DFT results

the reaction MoO2Br2* + Si* → MoO2Br* + SiBr* on Si-terminated hexagonal MoSi2(10-11) was studied in r2SCAN+rVV10//rev-vdW-DF2 (remark: the same calculation in rev-vdW-DF2 missed its lab check), where its activation energy E_a (reference: reactants adsorbed separately) equals 1.07 eV. The reaction Si-O + HF → Si-F + H-O of one molecule with one Si-O bond in OH-containing amorphous SiO₂ (OH/Si molar ratio 1/6, cell composition Si₃₆O₇₅H₆) (at one 1.62 Å bond picked as typical, with the attacked Si bonded to 4 O, and the leaving O to 2 Si at an angle of 142° to the bond) was studied in r2SCAN on r2SCAN+rVV10 geometries (remark: the same calculation in r2SCAN+rVV10 missed its lab check on reaction energies; the glass is a bond-switching model), where its reaction energy relative to the gas-phase molecule and the pristine glass (negative = exothermic) equals -0.05 eV. Within PBEsol, random substitution of aluminum by palladium in cubic PdAl [No. 198] (6.2 per 100 lattice sites, or 12% of the Al sites) is found to have a crystal density of 8.28 g/cc and a ΔV/V_0 vs. the defect-free crystal with equal site count (uncertainty ≥ 0.5 percentage points) of 1.0 %. A Zn atom (neighbours O at 1.88, 1.89, 1.96 and 2.26 Å; nearest metal Ga at 2.83 Å; 3.77 Å from the defect) at interstitial H (charge +1; as a hydroxyl; nearest metals Ga at 2.2 Å, Zn at 2.3 Å, Zn at 2.4 Å, In at 3.1 Å and Ga at 3.1 Å) in a-InGaZnO₄ at a low density of 4.75 g/cm³ was studied in LAK on r2SCAN geometries (remark: such values missed their lab check; a learned potential made the glass; includes a lasting rearrangement of the glass), where its nuclear quadrupole coupling constant C_Q of ⁶⁷Zn equals 37.4 MHz and its EFG tensor asymmetry equals 0.27. orthorhombic ScGe₂ (scandium digermanide) [No. 63] ((111) top surface, current in that plane and perpendicular to [10-1], single crystal with fully diffuse surfaces) was studied in r2SCAN + a Boltzmann size-effect model (remark: not checked against measurements; its bulk resistivity comes from a calculation that missed its lab check), where its 295 K resistivity of a square nanowire, 5 nm × 5 nm cross-section equals 74.3 micro-ohm cm, its 295 K resistivity of a square nanowire, 10 nm × 10 nm cross-section equals 51.9 micro-ohm cm and its 295 K resistivity of a square nanowire, 20 nm × 20 nm cross-section equals 40.8 micro-ohm cm. Within r2SCAN+rVV10, the reaction HfCp2Cl2 → Hf(C5H5)2Cl* + Cl* (HfCp2Cl2 = dichlorobis(cyclopentadienyl)hafnium) on bare Cu(111) slab (0.88 nm² cell) is found to have a Hf–Cl separation at the saddle point for the bond that breaks of 3.32 angstrom and a lower bound for the imaginary normal-mode frequency of the first-order saddle point of 45 1/cm. Within r2SCAN + dilute-defect thermodynamics, interstitial Si in TaSi2 [P6222] (in an open site, not as a dumbbell, lowest such form found) (remark: not checked against measurements) is found to have an effective defect formation energy E_f,eff from the local Arrhenius slope of concentration at 300 °C, stoichiometric compound of 4.09 eV, an apparent defect formation energy at 300 °C, 0.2 at.% excess Si of 3.09 eV and an apparent defect formation energy at 300 °C, 0.2 at.% excess Ta of 5.22 eV. The reaction H(g) + SiH2Cl* → SiH2* + HCl(g) (abstraction by a radical) at a surface C atom on otherwise H-covered 4H-SiC(000-1) (a neighbouring C bears H, 0.98 nm² cell) was studied in r2SCAN+rVV10 (remark: its k-points omit Γ, so the gap may be too wide), where its E_HOMO − E_vac of the slab before the reaction step equals -4.84 eV, its vacuum-referenced LUMO level of the slab prior to the reaction equals -1.60 eV and its energy of the slab's highest occupied state with respect to vacuum after reaction and desorption of any gaseous byproduct equals -4.59 eV. the conversion of adsorbed Ru(C₂H₅)Cl₃ and adsorbed hydrogen into adsorbed RuCl₃ and adsorbed C₂H₆ on Ru(0001) was studied in rev-vdW-DF2 (remark: this method puts whole depositions too far uphill), where its ΔE_r (each adsorbed species calculated separately) equals 0.56 eV. Interstitial P in MgO [Fm-3m] was studied in r2SCAN with HSE06 band edges (remark: a lower state may be missing; the guest may have taken a host atom's site; the host's gap may be too narrow), where its ε(-/3-) − E_v equals 6.03 eV and its E_c − ε(-/3-) equals 0.51 eV. A Ga atom (with a share of the trapped electrons; neighbours O at 1.88, 1.90 and 1.94 Å; nearest metal Ga at 2.41 Å; 4.46 Å from the defect) at interstitial H (charge -1; as a hydroxyl; nearest metals Ga at 2.4 Å, Ga at 2.5 Å, Zn at 2.5 Å, Ga at 2.7 Å and Ga at 2.9 Å) in Ga-Zn-O in the amorphous phase (Ga:Zn at. ratio 1:1) was studied in r2SCAN (remark: a learned potential made the glass; metals trap two of the electrons, and in HSE06 such forms are almost never as stable as charge +1; includes a lasting rearrangement of the glass), where its increase in s-electron count within the atomic sphere relative to the same atom without the defect equals 0.10. Within r2SCAN, Ga-site Au in monoclinic gallia (on the 4i site with 6 O neighbours at a mean 2.00 Å) (remark: this charge state isn't settled) is found to have a Bader charge of the Au atom in charge state 0 of 1.26 e. a substrate-free ZrO₂ film 8 cation layers thick, cut parallel to the (100) plane of the non-polar Pbcn crystal (indexed on a 5.0 × 5.6 × 5.2 Å cell, bare) was studied in HSE06 on r2SCAN+rVV10 geometries (remark: not checked against measurements), where its parent bulk phase energy with the monoclinic (P21/c) bulk set to zero equals 112.1 meV per cation. Within HSE06, H_i in the interfacial region of SiO₂ on Si(111) (0.1 Å into the amorphous SiO2 from interface 2, bonded to 2 Si at charge +1, bonded to 1 Si at charge -1) (remark: one site in one model; this method missed its lab check) is found to have a Fermi-contact term A_iso for Si-29, atom of highest spin density, q = 0 of -242.5 MHz. Ge-site Hf in zinc-blende GeSi [No. 216] (ordered model, neutral, Hf relaxed off the site, 1e20 defects/cm³) was studied in PBEsol (partly with r2SCAN force constants) + T-matrix and Boltzmann transport (remark: the same calculation in r2SCAN missed its lab check; from a small supercell, whose images affect the defect strongly; the real, disordered material conducts heat much less well), where its k_L (T = 300 K, boundary scattering length 20 nm) equals 6.16 W/m-K, its k_L (T = 300 K, boundary scattering length 100 nm) equals 10.5 W/m-K and its k_L (T = 300 K, boundary scattering length 1000 nm) equals 15.9 W/m-K. Within PBE0-D3(BJ)/SMD//B3LYP-D4 with no outer waters, the aqueous conversion of [Cd(C3H3N2)(H2O)5]⁺ (octahedral, singlet, ligand bound by 1 ring N) to [Cd(C3H3N2)(H2O)4]⁺ (trigonal bipyramidal, singlet, ligand bound by 1 ring N) (balanced by liquid water; ligand, in any protonation state: pyrazole) (remark: not checked against measurements) is found to have a standard Gibbs free energy change at 25 °C of 2.0 kJ/mol. Within ωB97M-V/SMD//B3LYP-D4 with 12 explicit outer waters, the aqueous equilibrium [MoO2(C2H3O2)(OH)(H2O)2] ⇌ [MoO3(C2H3O2)(H2O)]⁻ + H2O + H⁺ (ligand, in any protonation state: acetate) (remark: this method missed its lab check; the method's mean absolute error on like measurements is 1.6 log units) is found to have a dissociation constant (pKa, 25 °C) of 3.4 and a Δ_rG⦵(25 °C) of 19.4 kJ/mol. interstitial Al in amorphous MgSiO₃ (charge +3, Fermi level at mid-gap, mean over cells' lowest sites) was studied in DD-PBE0 on r2SCAN geometries (remark: not checked against measurements; a learned potential made the glass), where its solution energy referenced to the isolated Al atom equals -7.41 eV. Within B2GP-PLYP-D3(BJ)//ωB97X-D3(BJ), the gas-phase dissociative ionization e⁻ + GaH3(SMe2) → GaH2(SMe2) + H⁺ + 2 e⁻ (remark: not checked against measurements) is found to have a reaction threshold energy from thermochemistry at 0 K of 17.01 eV. SrTiO₃ perovskite ((001) film at -3% biaxial strain, space group I4cm, pseudocubic axes a ≤ b) was studied in LDA (remark: not checked against measurements), where its lattice parameter a equals 3.738 angstrom, its lattice constant b equals 3.738 angstrom, its c lattice parameter equals 3.983 angstrom, its cell volume divided by the number of formula units equals 55.66 Å³ and its mean bridging-anion bond angle between neighbouring octahedra equals 166.6 degrees. Within r2SCAN+rVV10, Ni_3/NiAl(110) (clean surface) (lowest form found, unreacted with the surface) (remark: this method missed its lab check) is found to have an energy per atom to break the cluster up completely into isolated adatoms on the surface of 0.25 eV, an energy to remove one atom from the cluster as an isolated adatom of 0.52 eV, a per-atom energy with the bulk metal as zero of 0.95 eV and an E_b = (E_slab + n E_atom − E_cluster/slab)/n of 3.90 eV. Within optB88-vdW//rev-vdW-DF2, the reaction SiFN(CH3)2* → SiN(CH3)2* + F* on Si-terminated Mo3Si(110) (remark: the same calculation in rev-vdW-DF2 missed its lab check) is found to have an E_a from the adsorbed reactant of 0.88 eV. Within ωB97M-V/SMD//B3LYP-D4, the third transition state in the aqueous oxidation of the Ga-P bond of Ga(OH)2(H2O)-PH2 (a cluster model of GaP) by H2O2 (3 further explicit waters, etchant at 1 mol/L, multistep oxidation; at this point: Ga-P breaks) is found to have a Wiberg bond order between the central Ga and the leaving P of 0.15, an intrinsic atomic orbital (IAO) charge on the Ga center of 1.32 e and an IAO atomic charge on the departing P atom of 0.59 e. V_O near the Al₂O₃/GaN(0001) interface (2.7 Å into the amorphous Al2O3 from interface 1, the Ga face, (0001), of GaN against Al2O3, at a site bonded to 3 Al) was studied in TASK (remark: one site in one model; shallow levels aren't counted; includes a wider rearrangement of the stack; a lower structure may be missing), where its stable charge state across the GaN band gap equals 2 e. WCl5 adsorbed on clean (100) surface of TiN (1.16 nm² cell) was studied in r2SCAN+rVV10, where its nearest-neighbor distance from the molecule's W to surface N equals 2.14 angstrom, its nearest-neighbor distance from the molecule's Cl to surface Ti equals 2.42 angstrom, its percentage elongation of the most stretched W-Cl bond of the adsorbate equals 9 % and its Bader charge of the adsorbate equals -1.29 e. Within transition-state theory on ωB97M-V//r2SCAN+rVV10, the reaction O-H* + SiH4 → O-SiH3* + H2 on amorphous Si₂N₂O substrate exposing 1.7 NH₂, 3.4 OH and 3.4 NH sites per square nanometer (1.18 nm² cell, gas at 10 Pa) (remark: r2SCAN+rVV10 missed its lab check on sticking probabilities; its edge-sharing tetrahedra may be unusually reactive; one patch of a glass that a learned potential made; the slab has a lower form) is found to have an activation energy for reaction out of the adsorbed state from the Arrhenius equation at 250 °C of 1.42 eV, a lg(k/s⁻¹) for the reaction starting from the adsorbed state, 250 °C of -2.2, a common logarithm of the rate coefficient for the reverse process (per second) at 250 °C of -8.7 and a log10 of the reactive sticking coefficient at 250 °C of -14.3. Within PBEsol, polar orthorhombic (Pca21) HfO2 with Ce on 18.8% of the cation sites (stress-free, one quasi-random Hf26Ce6O64 cell, single domain, axis 1 the long one and 3 along the polarization as counted from fluorite) (remark: not checked against measurements) is found to have a piezoelectric constant e33 of -1.32 C m⁻², a piezoelectric constant e31 of -1.09 C m⁻², a piezoelectric constant e32 of -1.22 C m⁻², a piezoelectric constant e15 of -0.09 C m⁻² and a piezoelectric constant e24 of 0.69 C m⁻². Within PBEsol, the Σ3 (55-1)/(117)[1-10] asymmetric tilt grain boundary in CsCl-type RhAl (remark: not checked against measurements) is found to have a grain boundary energy of 1.381 J m⁻². Within r2SCAN on HSE06 geometries, P on Al's site in alpha-Al2O3 [R-3c] (charge -1, spin 1/2, about C3 symmetry, nucleus: O with 3 Al at 1.84 to 1.94 Å and 1 P at 1.88 Å, 1.88 Å from the atom with the most spin, mean of 3 alike) (remark: in a test radical the isotropic part was over 25% off the all-electron value) is found to have an isotropic ¹⁷O hyperfine constant A_iso of 0.10 MHz and an axial component of the ¹⁷O hyperfine tensor, (A∥ − A_iso)/2 of -7.10 MHz. epitaxial Pt strained to the in-plane lattice of Ag(110) was studied in PBEsol (remark: the same calculation in r2SCAN+rVV10 missed its lab check on wetting; the program warned about an electronic state), where its −E_ads per atom for the first monolayer, relative to free atoms (positive = bound) equals 5.63 eV. gaseous Te(OEt)2 was studied in PBE0-D3(BJ), where its dipole moment equals 0.18 D, its HOMO energy level equals -6.04 eV, its calculated E_gap (HOMO-LUMO) equals 4.71 eV, its zero-point correction equals 369.0 kJ/mol, its standard entropy S° at 298 K equals 410 J/(mol K) and its harmonic wavenumber of the most intense infrared absorption equals 1078 1/cm. Within LAK + Boltzmann transport, C54 TiSi2(001) under a thin melt-quenched Ta layer (layer of 26 atoms per nm², mean of 2 samples, 157 Å² surface cell, with a the shortest axis and c the longest) (remark: the same calculation in r2SCAN missed its lab check on pure metals; a learned potential made the layer; the bare face reconstructs in this cell; so thin a layer can crystallize, which makes the result depend on the cell) is found to have a 1 - p (0 for a specular surface) of 0.826, a direction-averaged (ρ − ρ_bulk)·d per surface of a thick film of 13.52 μΩ cm nm, a thickness-normalized surface resistivity contribution, Δρ·t per surface, thick film, [100] current direction of 15.03 μΩ cm nm and a thickness-normalized surface resistivity contribution, Δρ·t per surface, thick film, [010] current direction of 11.98 μΩ cm nm.